DFT results

Within r2SCAN+rVV10//rev-vdW-DF2, gaseous Cu(OAc) in the saturated vapor over solid Cu(OAc) (chain structure, space group P21/m, 4 formula units per primitive cell) (remark: the same calculation in rev-vdW-DF2 missed its lab check on differences between like compounds; melting and decomposition are ignored; a free molecule has an imaginary mode) is found to have a mole fraction at the temperature giving a vapor pressure of 1 Torr of 1.4e-11.

gaseous InCl2(PH3) (name: dichloro(phosphine)indium) was studied in ωB97M-V//ωB97X-D3(BJ), where its In 5s weight in the excess-electron MO of the relaxed anion equals 47 %, its Cl 3p weight in the excess-electron MO of the relaxed anion equals 34 %, its In 5p weight in the excess-electron MO of the relaxed anion equals 14 % and its excess-electron orbital RMS radius (optimised anion) equals 2.2 Å.

w-GaN with 12.5% Si and 4.17% compensating vacancies on the cation sublattice (stress-free, one quasi-random Ga40Si6N48 cell, uniform polarization reversal through the layered hexagonal structure) was studied in LDA (remark: not checked against measurements), where its energy barrier for polarization reversal equals 422.9 meV per formula unit, its energy of the switched state relative to the initial state, with the dopant sites unchanged equals 8.5 meV per formula unit and its P_sp (half the switching charge along c) equals 139.2 μC/cm².

Within r2SCAN+rVV10, the reaction OH* + EtOH → OEt* + H2O (EtOH = ethanol) on a-TiO2 with a surface OH coverage of 4.1 per nm² (1.46 nm² cell) (remark: one patch of a glass that a learned potential made) is found to have an interatomic distance across the newly formed Ti–O bond in the relaxed product of 1.76 Å.

Within r2SCAN, fcc Ir(111) with one adsorbed S atom per cell (102 Å² surface cell) is found to have a mean Ir-S nearest-neighbour distance for bonds between added atoms and the substrate of 2.29 Å.

A vacancy of B next to a vacancy of N in BN [F-43m] (in its lowest form at each charge) was studied in r2SCAN (remark: not checked against measurements), where its Ω_rel for q = -1 with E_F at the valence-band maximum equals -1.1 Å^3, its trace of the relaxation volume tensor for q = -1, E_F at the CBM equals -1.6 Å^3, its minimum dE_f/dε over defect orientations for biaxial tensile strain in the (001) plane, q = -1, E_F at the VBM equals 0 meV/%, its (dE_f/dε_∥)_max over orientations, (001) biaxial strain, tension positive, q = -1, E_F = E_VBM equals 61 meV/%, its rate of change of the formation energy with uniaxial-stress tensile strain along [110], q = -1, Fermi energy at the valence band edge, lowest value over orientations equals -6 meV/% and its strain coefficient of the formation energy (tension positive) for uniaxial loading along [110] with free lateral relaxation, most positive over orientations, charge -1, Fermi level at E_V equals 65 meV/%.

Within PBE0-D3(BJ), the gas-phase reaction GeH3Et → GeH3 + Et is found to have a Ge-L bond length in the reactant (L = leaving ligand, bound through C) of 1.953 Å, a total Wiberg-Mayer bond order to the dissociating ligand of 0.94, a relaxed force constant of the bond that breaks of 254 N/m, a Σq_Bader over the atoms of the leaving ligand, reactant state of -0.33 e and a D_e (frozen fragment geometries) of 351 kJ mol⁻¹.

Within PBEsol (partly with r2SCAN force constants) + T-matrix and Boltzmann transport, an interstitial O atom in AlN (charge +1, 1 unpaired electron, no free-carrier scattering, averaged over directions) (remark: the same calculation in r2SCAN missed its lab check on dopants that give free carriers; the defect's scattering is probably a little low; leaves out scattering by the defect's spin or reorientation) is found to have a defect concentration at which κ_latt(300 K) is 10% below its defect-free value of 6.3e+18 per cm³ and a defect concentration at which κ_latt(300 K) is 50% below its defect-free value of 1e+20 per cm³.

Within r2SCAN+rVV10, SrSnO3 (perovskite) ((111) film at +2% biaxial strain, space group P21/c) (remark: not checked against measurements) is found to have a mean bond distance around Sr of 2.688 Å, a length of the shortest bond to any strontium atom of 2.526 Å, a Sr effective coordination number of 8.3, a maximum deviation of strontium from its ideal crystallographic position of 0.19 Å, a mean bond distance around Sn of 2.074 Å and a length of the shortest bond to any tin atom of 2.068 Å.

polar orthorhombic (Pca21) ZrO2 with Ti on 6.25% of the cation sites ((001) film at +1% biaxial strain, one quasi-random Zr30Ti2O64 cell, uniform polarization reversal with the polar and spacer layers swapping roles) was studied in r2SCAN+rVV10 (remark: not checked against measurements), where its energy of the switched state relative to the initial state, with the dopant sites unchanged equals 0.0 meV per formula unit and its P_sp (half the switching charge along c) equals 46.7 μC/cm².

gaseous Sb(OMe)3 (name: trimethoxoantimony) was studied in ωB97M-V//ωB97X-D3(BJ), where its E(cation//cation) − E(cation//neutral) equals -0.61 eV.

Within r2SCAN with HSE06 band edges + a hydrogenic model with r2SCAN's band mass, interstitial Na in zinc-blende CdS [F-43m] (in the growth that favours it most, with chemical potentials relative to the elements of -1.21 eV for Na) (remark: a lower state may be missing; not checked against measurements) is found to have a defect formation energy at the valence band maximum (q = 0) of 1.11 eV.

Within r2SCAN, a free-standing 0.98 nm diameter [100] nanowire of TaP [I41md, tetragonal] (16 atoms per repeat, as Ta8P8) is found to have a fraction of bulk bonds broken in the ideal cut (bond cutoff 3.03 Å) of 23 % and a share of atoms with fewer nearest neighbours than in the bulk (ideal cut) of 62 %.

Within PBE0-D3(BJ)/SMD//B3LYP-D4, H2PO4⁻-mediated Si–O bond scission in the SiO2 model cluster Si(OH)3-OSiH3 in water (3 further explicit waters, etchant at 1 mol/L, an alternative to the lowest path found, associative path) (remark: this method missed its lab check) is found to have a Gibbs energy of activation at 25 °C taken as the largest increase from the reactants or any preceding minimum of 63.5 kJ mol⁻¹.

Within HSE06 on r2SCAN geometries, a Ga atom (bonded to 5 O at 1.89 to 2.00 Å) in amorphous phase of In-Ga-Zn-O with 2:2:1 cation stoichiometry (defect-free, quenched sample 4) (remark: such values missed their lab check; a learned potential made the glass) is found to have a ⁷¹Ga C_Q of 22.4 MHz.

AlCpCl2 adsorbed on Al/Ir-terminated IrAl(110) was studied in detailed balance with unit sticking on r2SCAN+rVV10//rev-vdW-DF2 (remark: the same calculation in rev-vdW-DF2 missed its lab check on binding energies), where its common logarithm of the desorption rate coefficient k_des in s⁻¹ at 200 °C equals -18.1, its common logarithm of the desorption rate coefficient k_des in s⁻¹ at 300 °C equals -11.6 and its common logarithm of the desorption rate coefficient k_des in s⁻¹ at 400 °C equals -7.0.